DFT results

r²SCAN gives MgZn3S2Se2 (R-3m) (remark: doubtful: the gap is so narrow that the bands may be crossed or inverted) a calculated band gap of 0.04 eV. DD-RSH-CAM predicts that AlB3N4 (P-4m2) (+3% uniaxial strain along [110]) has a calculated band gap of 5.38 eV. SCAN0 gives LiMgP (F-43m) (on the lattice of LiMgAs) a calculated smallest direct gap of 3.795 eV. GGA-PBEsol gives FrCs3Br4 (Cmmm) (-1.5% biaxial strain in the (010) plane) (remark: without LO-TO splitting) a top optical phonon of 88 cm⁻¹. GGA-PBEsol gives La6Zn4AlSn (I4/mmm) a density of states within about 0.4 eV of the Fermi level of 0.851 states/eV per atom. GGA-PBEsol predicts that In3Al2P2Sb3 (R3m) (+1.5% biaxial strain in the (0001) plane) has a volume of 29.2 Å³ per atom. r²SCAN+D4 predicts that 9R perovskite BaSiO3 (-3% uniaxial strain along [1-100]) has an energy relative to the unstrained cell of 8.535 meV/atom and a uniaxial stress, positive in tension of -7.902 GPa. GGA-PBEsol gives Pt2CuAl (Pmmm) a lowest optical phonon at the zone centre (negative if imaginary) of 88.17 cm⁻¹, an electron-phonon coupling constant λ of 0.152 and an electrons' mean free path at 300 K of 28.22 nm. HSE gives Mg5CdS2Se2Te2 (P1) (on the lattice of Mg5ZnS2Se2Te2) a calculated smallest direct gap of 2.765 eV. r²SCAN+D3(BJ) predicts that ordered Cd0.25Hg0.75O (Pm) (+2% biaxial strain in the (010) plane) (remark: doubtful) has a calculated band gap of 0.58 eV. HSE gives Au4In7Sb (P-43m) (remark: without LO-TO splitting) a top optical phonon of 144 cm⁻¹. HISS predicts that SrPtNi (Imma) has a calculated band gap of 0.00 eV. MACE-MPA-0+D3(BJ) (machine-learned potential) gives As4Se3 (R-3m) (at 3 GPa) a volume of 21.1 Å³ per atom. HSE gives BN (F-43m) (+1.2% uniaxial strain along [001]) a calculated band gap of 5.66 eV. Measurements on unstrained BN (cubic, F-43m) find a band gap of 6.0 eV. PET-MAD-S 1.6 (machine-learned potential) predicts that Ti3NbCN3 (R3m) has a volume of 10.0 Å³ per atom. GGA-PBEsol predicts that α-Al4SiC4 (+2.25% uniaxial strain along [11-20], other dimensions held) has an energy relative to the unstrained cell of 6.120 meV/atom and a uniaxial stress, positive in tension of 7.593 GPa. GGA-PBEsol predicts that SrAsH (P21/m) (+0.8% biaxial strain in the (010) plane) has an energy relative to the unstrained cell of 0.537 meV/atom and a mean in-plane stress, positive in tension of 0.537 GPa. optB88-vdW gives Rb2SBr4 (I4/mmm) (remark: without LO-TO splitting) a top optical phonon of 212 cm⁻¹. r²SCAN predicts that Ge2Si (I-4m2) has a lattice constant a of 3.954 Å, a lattice constant c of 16.72 Å, a density of 4.405 g/cm³, a mean distance to the nearest neighbour of 2.412 Å, a shortest distance from Si to its first shell of neighbours of 2.404 Å and a longest distance from Si to its first shell of neighbours of 2.409 Å. r²SCAN predicts that TiPtAu2 (P4/mmm) (remark: doubtful: two programs disagree under PBEsol) has a resistivity times mean free path, ρλ (along c) of 13.55 10⁻¹⁶ Ω m². SCAN gives IrCu2Ga (P4/mmm) a calculated band gap of 0.00 eV. GGA-PBEsol predicts that AgSn5 (Cmmm) has an energy of formation of 0.03 eV per atom. BEEF-vdW predicts that MgGa2GeN4 (I-42m) (-0.5% uniaxial strain along [001]) has a calculated band gap of 1.99 eV. DFT-LDA predicts that Ag2ZrF6 (P-31m) (remark: doubtful) has a hole mass (harmonic mean over directions) of 8.444 m_e.